Relaxed structures from a DFT study of atomic O adsorbed on Ru(0001) precovered with 2.9 PF3 per nm²

They can include metastable forms and reference structures, such as a clean host or a free molecule. Learned potentials proposed many of the starting structures, and made any amorphous part.

A slab (F9OP3Ru64), relaxed in rev-vdW-DF2 with the first 32 atoms held:
77
Lattice="10.8425 0 0 -5.4212 9.3898 0 0 0 22.5" pbc="T T F"
Ru 0 1.565 6
Ru 2.711 1.565 6
Ru 5.421 1.565 6
Ru 8.132 1.565 6
Ru -1.355 3.912 6
Ru 1.355 3.912 6
Ru 4.066 3.912 6
Ru 6.777 3.912 6
Ru -2.711 6.26 6
Ru 0 6.26 6
Ru 2.711 6.26 6
Ru 5.421 6.26 6
Ru -4.066 8.607 6
Ru -1.355 8.607 6
Ru 1.355 8.607 6
Ru 4.066 8.607 6
Ru 1.355 0.783 8.138
Ru 4.066 0.783 8.138
Ru 6.777 0.783 8.138
Ru 9.487 0.783 8.138
Ru 0 3.13 8.138
Ru 2.711 3.13 8.138
Ru 5.421 3.13 8.138
Ru 8.132 3.13 8.138
Ru -1.355 5.477 8.138
Ru 1.355 5.477 8.138
Ru 4.066 5.477 8.138
Ru 6.777 5.477 8.138
Ru -2.711 7.825 8.138
Ru 0 7.825 8.138
Ru 2.711 7.825 8.138
Ru 5.421 7.825 8.138
Ru 1.362 8.601 10.247
Ru 0.005 1.569 10.257
Ru 2.714 1.574 10.258
Ru 5.436 1.56 10.29
Ru 8.13 1.561 10.291
Ru -1.345 3.904 10.264
Ru 1.364 3.9 10.253
Ru 4.072 3.902 10.264
Ru 6.781 3.919 10.262
Ru -2.714 6.259 10.266
Ru 0.01 6.272 10.275
Ru 2.705 6.268 10.277
Ru 5.433 6.26 10.266
Ru -4.057 8.598 10.27
Ru -1.346 8.589 10.273
Ru 4.072 8.595 10.273
Ru 4.04 0.804 12.315
Ru 9.521 0.805 12.318
Ru 0.002 3.129 12.319
Ru 2.714 3.131 12.323
Ru 5.446 3.101 12.332
Ru 8.114 3.102 12.329
Ru 1.357 5.406 12.316
Ru 6.78 5.478 12.326
Ru -2.681 7.819 12.327
Ru 5.395 7.82 12.326
Ru 1.353 0.775 12.438
Ru 6.777 0.886 12.394
Ru -1.345 5.485 12.438
Ru 4.054 5.483 12.436
Ru -0.075 7.808 12.389
Ru 2.785 7.81 12.386
O 1.355 8.621 13.504
P 1.371 0.766 14.642
P 4.115 5.392 14.643
P -1.35 5.451 14.646
F 2.749 0.731 15.418
F 0.718 1.962 15.448
F 3.535 4.131 15.405
F -1.916 4.199 15.428
F 5.506 5.46 15.399
F 0.023 5.573 15.425
F -4.753 8.977 15.43
F 3.371 6.497 15.491
F -2.137 6.563 15.451

A slab (F9OP3Ru64), relaxed in rev-vdW-DF2 with the first 32 atoms held:
77
Lattice="10.8425 0 0 -5.4212 9.3898 0 0 0 22.5" pbc="T T F"
Ru 0 1.565 6
Ru 2.711 1.565 6
Ru 5.421 1.565 6
Ru 8.132 1.565 6
Ru -1.355 3.912 6
Ru 1.355 3.912 6
Ru 4.066 3.912 6
Ru 6.777 3.912 6
Ru -2.711 6.26 6
Ru 0 6.26 6
Ru 2.711 6.26 6
Ru 5.421 6.26 6
Ru -4.066 8.607 6
Ru -1.355 8.607 6
Ru 1.355 8.607 6
Ru 4.066 8.607 6
Ru 1.355 0.783 8.138
Ru 4.066 0.783 8.138
Ru 6.777 0.783 8.138
Ru 9.487 0.783 8.138
Ru 0 3.13 8.138
Ru 2.711 3.13 8.138
Ru 5.421 3.13 8.138
Ru 8.132 3.13 8.138
Ru -1.355 5.477 8.138
Ru 1.355 5.477 8.138
Ru 4.066 5.477 8.138
Ru 6.777 5.477 8.138
Ru -2.711 7.825 8.138
Ru 0 7.825 8.138
Ru 2.711 7.825 8.138
Ru 5.421 7.825 8.138
Ru 0.029 1.575 10.245
Ru 1.367 8.607 10.227
Ru 2.706 1.559 10.26
Ru 5.431 1.561 10.289
Ru 8.126 1.566 10.277
Ru -1.354 3.902 10.272
Ru 1.355 3.903 10.262
Ru 4.088 3.916 10.254
Ru 6.782 3.9 10.268
Ru -2.698 6.262 10.253
Ru 0.003 6.268 10.292
Ru 2.716 6.257 10.288
Ru 5.42 6.261 10.269
Ru -4.066 8.601 10.272
Ru -1.341 8.596 10.293
Ru 4.068 8.596 10.28
Ru 1.369 0.747 12.322
Ru 4.031 0.796 12.317
Ru 5.45 3.087 12.331
Ru 8.12 3.112 12.332
Ru -0.014 3.154 12.321
Ru 1.352 5.433 12.319
Ru -1.327 5.489 12.329
Ru 4.049 5.516 12.33
Ru -2.678 7.84 12.333
Ru 5.402 7.821 12.328
Ru 9.538 0.811 12.434
Ru 6.769 0.863 12.387
Ru 2.725 3.138 12.443
Ru 6.786 5.478 12.428
Ru -0.085 7.775 12.393
Ru 2.777 7.774 12.386
O 1.339 8.593 13.508
P 9.535 0.795 14.646
P 2.755 3.167 14.644
P 6.875 5.528 14.634
F 8.375 1.524 15.433
F 1.562 3.831 15.442
F 3.928 3.904 15.41
F -2.729 6.204 15.357
F 4.042 8.807 15.416
F -0.097 1.413 15.453
F 2.822 1.809 15.452
F 6.884 4.178 15.454
F 5.745 6.266 15.456

A slab (F9OP3Ru64), relaxed in rev-vdW-DF2 with the first 32 atoms held:
77
Lattice="10.8425 0 0 -5.4212 9.3898 0 0 0 22.5" pbc="T T F"
Ru 0 1.565 6
Ru 2.711 1.565 6
Ru 5.421 1.565 6
Ru 8.132 1.565 6
Ru -1.355 3.912 6
Ru 1.355 3.912 6
Ru 4.066 3.912 6
Ru 6.777 3.912 6
Ru -2.711 6.26 6
Ru 0 6.26 6
Ru 2.711 6.26 6
Ru 5.421 6.26 6
Ru -4.066 8.607 6
Ru -1.355 8.607 6
Ru 1.355 8.607 6
Ru 4.066 8.607 6
Ru 1.355 0.783 8.138
Ru 4.066 0.783 8.138
Ru 6.777 0.783 8.138
Ru 9.487 0.783 8.138
Ru 0 3.13 8.138
Ru 2.711 3.13 8.138
Ru 5.421 3.13 8.138
Ru 8.132 3.13 8.138
Ru -1.355 5.477 8.138
Ru 1.355 5.477 8.138
Ru 4.066 5.477 8.138
Ru 6.777 5.477 8.138
Ru -2.711 7.825 8.138
Ru 0 7.825 8.138
Ru 2.711 7.825 8.138
Ru 5.421 7.825 8.138
Ru 4.069 8.6 10.222
Ru -0.002 1.558 10.286
Ru 2.725 1.565 10.283
Ru 5.409 1.573 10.253
Ru 8.153 1.567 10.279
Ru -1.35 3.901 10.258
Ru 1.361 3.916 10.265
Ru 4.077 3.89 10.258
Ru 6.782 3.906 10.258
Ru -2.714 6.257 10.259
Ru 0.012 6.262 10.268
Ru 2.708 6.266 10.279
Ru 5.435 6.268 10.282
Ru -4.069 8.6 10.293
Ru -1.34 8.602 10.265
Ru 1.368 8.593 10.283
Ru 1.408 0.811 12.322
Ru 4.048 0.767 12.325
Ru 0 3.096 12.331
Ru 2.696 3.115 12.323
Ru 5.435 3.133 12.318
Ru 8.153 3.111 12.33
Ru 1.366 5.502 12.331
Ru 6.774 5.497 12.328
Ru -2.737 7.839 12.33
Ru 0.029 7.814 12.333
Ru 6.736 0.806 12.427
Ru 9.494 0.874 12.388
Ru 4.067 5.423 12.429
Ru -1.355 5.471 12.425
Ru 2.647 7.786 12.386
Ru 5.501 7.784 12.393
O 4.091 8.62 13.508
P 6.605 0.829 14.637
P 4.06 5.29 14.64
P -1.355 5.464 14.631
F 5.738 1.934 15.369
F 3.371 4.056 15.353
F -2.037 4.271 15.418
F 5.43 5.241 15.43
F 0.017 5.465 15.422
F -2.043 6.646 15.426
F 0.597 8.965 15.406
F 7.916 0.999 15.498
F 3.374 6.426 15.495

A slab (F9OP3Ru64), relaxed in rev-vdW-DF2 with the first 32 atoms held:
77
Lattice="10.8425 0 0 -5.4212 9.3898 0 0 0 22.5" pbc="T T F"
Ru 0 1.565 6
Ru 2.711 1.565 6
Ru 5.421 1.565 6
Ru 8.132 1.565 6
Ru -1.355 3.912 6
Ru 1.355 3.912 6
Ru 4.066 3.912 6
Ru 6.777 3.912 6
Ru -2.711 6.26 6
Ru 0 6.26 6
Ru 2.711 6.26 6
Ru 5.421 6.26 6
Ru -4.066 8.607 6
Ru -1.355 8.607 6
Ru 1.355 8.607 6
Ru 4.066 8.607 6
Ru 1.355 0.783 8.138
Ru 4.066 0.783 8.138
Ru 6.777 0.783 8.138
Ru 9.487 0.783 8.138
Ru 0 3.13 8.138
Ru 2.711 3.13 8.138
Ru 5.421 3.13 8.138
Ru 8.132 3.13 8.138
Ru -1.355 5.477 8.138
Ru 1.355 5.477 8.138
Ru 4.066 5.477 8.138
Ru 6.777 5.477 8.138
Ru -2.711 7.825 8.138
Ru 0 7.825 8.138
Ru 2.711 7.825 8.138
Ru 5.421 7.825 8.138
Ru 4.068 8.601 10.222
Ru -0.003 1.558 10.288
Ru 2.725 1.564 10.283
Ru 5.411 1.576 10.254
Ru 8.154 1.564 10.279
Ru -1.356 3.901 10.259
Ru 1.364 3.915 10.264
Ru 4.072 3.89 10.258
Ru 6.783 3.906 10.258
Ru -2.712 6.26 10.258
Ru 0.012 6.26 10.268
Ru 2.708 6.267 10.279
Ru 5.436 6.265 10.282
Ru -4.068 8.6 10.29
Ru -1.341 8.6 10.266
Ru 1.366 8.593 10.284
Ru 1.407 0.81 12.322
Ru 4.049 0.771 12.325
Ru 0 3.097 12.33
Ru 2.693 3.113 12.324
Ru 5.433 3.134 12.317
Ru 8.154 3.112 12.331
Ru 1.363 5.502 12.33
Ru 6.772 5.498 12.327
Ru -2.738 7.84 12.33
Ru 0.031 7.814 12.334
Ru 6.738 0.806 12.428
Ru 9.493 0.873 12.391
Ru 4.065 5.421 12.429
Ru -1.357 5.474 12.425
Ru 2.647 7.784 12.387
Ru 5.502 7.783 12.389
O 4.092 8.62 13.506
P 6.626 0.875 14.639
P 4.021 5.281 14.639
P -1.369 5.475 14.631
F 5.216 0.874 15.359
F 7.251 2.101 15.42
F 4.669 4.028 15.361
F -0.702 4.281 15.426
F 2.635 5.254 15.405
F -2.745 5.49 15.416
F -0.675 6.656 15.425
F 4.712 6.397 15.512
F 1.869 9.119 15.497

A slab (F9OP3Ru64), relaxed in rev-vdW-DF2 with the first 32 atoms held:
77
Lattice="10.8425 0 0 -5.4212 9.3898 0 0 0 22.5" pbc="T T F"
Ru 0 1.565 6
Ru 2.711 1.565 6
Ru 5.421 1.565 6
Ru 8.132 1.565 6
Ru -1.355 3.912 6
Ru 1.355 3.912 6
Ru 4.066 3.912 6
Ru 6.777 3.912 6
Ru -2.711 6.26 6
Ru 0 6.26 6
Ru 2.711 6.26 6
Ru 5.421 6.26 6
Ru -4.066 8.607 6
Ru -1.355 8.607 6
Ru 1.355 8.607 6
Ru 4.066 8.607 6
Ru 1.355 0.783 8.138
Ru 4.066 0.783 8.138
Ru 6.777 0.783 8.138
Ru 9.487 0.783 8.138
Ru 0 3.13 8.138
Ru 2.711 3.13 8.138
Ru 5.421 3.13 8.138
Ru 8.132 3.13 8.138
Ru -1.355 5.477 8.138
Ru 1.355 5.477 8.138
Ru 4.066 5.477 8.138
Ru 6.777 5.477 8.138
Ru -2.711 7.825 8.138
Ru 0 7.825 8.138
Ru 2.711 7.825 8.138
Ru 5.421 7.825 8.138
Ru 4.06 3.911 10.247
Ru 4.072 8.602 10.246
Ru -0.004 1.561 10.295
Ru 2.731 1.563 10.265
Ru 5.419 1.565 10.257
Ru 8.143 1.563 10.279
Ru -1.345 3.915 10.278
Ru 1.365 3.901 10.264
Ru 6.787 3.913 10.264
Ru -2.704 6.249 10.269
Ru -0.011 6.262 10.25
Ru 2.72 6.268 10.273
Ru 5.433 6.26 10.281
Ru -4.079 8.606 10.27
Ru -1.34 8.606 10.271
Ru 1.368 8.588 10.286
Ru 1.405 0.829 12.32
Ru 4.073 0.782 12.323
Ru 6.74 0.786 12.313
Ru -0.014 3.101 12.334
Ru 2.702 3.11 12.32
Ru 8.172 3.12 12.331
Ru 4.079 5.438 12.313
Ru -1.365 5.457 12.328
Ru 6.767 5.5 12.329
Ru 0.037 7.84 12.326
Ru 9.483 0.882 12.395
Ru 5.423 3.142 12.441
Ru 1.358 5.485 12.441
Ru -2.724 7.833 12.435
Ru 2.635 7.804 12.386
Ru 5.472 7.771 12.387
O 4.064 8.619 13.505
P 5.45 3.085 14.643
P 1.398 5.45 14.644
P -2.676 7.881 14.644
F 6.349 2.017 15.389
F 4.114 2.812 15.446
F 0.88 4.186 15.44
F 2.786 5.605 15.393
F -3.94 8.399 15.439
F -1.596 8.756 15.401
F 5.923 4.353 15.462
F -2.462 6.541 15.455
F 0.61 6.545 15.471
